intermetallic La4Pd3Pt (Pmm2, #25) by DFT-r2SCAN → states at Fermi level with spin-orbit coupling 0.71 per eV per atom
intermetallic CaCuIn4 (Cmcm, #63) by DFT-r2SCAN → shear modulus 26.3 GPa, Young's modulus 68.0 GPa, Poisson ratio 0.29, density 6.74 g/cm³, hydrostatic bulk modulus 55.1 GPa, universal anisotropy index 0.34
intermetallic CaYSn2 (Pmc2_1, #26) by DFT-r2SCAN (remark: metallic, and in good metals electrons carry most of the heat) → bulk over shear modulus 1.63, longitudinal sound speed 4.35 km/s, transverse sound speed 2.53 km/s, mean sound speed 2.80 km/s, Debye temperature 273 K, minimum lattice thermal conductivity 0.56 W/(m K)
Al2Cu2Hf2NiPt (P-4m2, #115) by DFT-r2SCAN → states at the Fermi level 0.36 per eV per atom
BaNd2CoS5 (I4/mcm) by DFT-r2SCAN → Neel temperature without 4f moments 43 K, mean field temperature without 4f moments 59 K, Curie Weiss temperature without 4f moments -59 K, magnon bandwidth 10 meV, fastest magnon speed 6.6 km/s, slowest magnon speed 4.8 km/s
MgZnSe2 (Pmn21) by r2SCAN+rVV10 → elastic constant (C44) 31.9 GPa, elastic constant (C55) 30.8 GPa, elastic constant (C66) 12.7 GPa
CaNTe (P2_1/c, #14) by r2SCAN+rVV10 → mean electron mass 1.50 electron masses
intermetallic LaMgCu2Al (I-4m2, #119) by DFT-r2SCAN → width of hyperbolic range 0.00 eV, mean interband ε2 from 800 to 2500 nm 39
GeMnO (Imm2, #44) by DFT-r2SCAN → plasma frequency 4.37 eV, rms Fermi velocity 6.97 ×10⁵ m/s, resistivity times mean free path 19.9 ×10⁻¹⁶ Ω m², lowest plasma frequency 1.15 eV, highest plasma frequency 5.87 eV, resistivity times mean free path along best axis 11.5 ×10⁻¹⁶ Ω m²
bismuth scandium selenide BiScSe3 (R3m, #160) by r2SCAN shifted to the HSE06 gap+SOC → refractive index at 589 nm (across c) 4.07, refractive index at 589 nm (along c) 4.11
Ni2PtAl (P4/mmm) by DFT-r2SCAN → shear modulus 105 GPa, Young's modulus 270 GPa, Poisson ratio 0.29, density 11.4 g/cm³, hydrostatic bulk modulus 215 GPa, universal anisotropy index 0.73
lithium rhenium hydride Li3ReH8 (I-42m, #121) by DFT-r2SCAN → electrons per atom (filled shells, Re 5d) 6.3, band centre from the valence band top (filled shells, Re 5d) -3.10 eV, electrons per atom (filled shells, H 1s) 1.2, band centre from the valence band top (filled shells, H 1s) -4.34 eV